Q: What does DFT (r2SCAN) give for an O vacancy with added 2 H near the interface of amorphous HfO2 on amorphous SiO2 (0.8 Å into the amorphous SiO2 from interface 1) (remark: one site in one model; a nearby site is lower; a lower state of another sort isn't counted; the passivant doesn't stay bonded at the defect; an unsure charge correction; not checked against measurements)?
A: The total binding energy with respect to 2 isolated H atoms (positive = stable), Fermi level at the a-HfO2 valence band edge is 8.43 eV.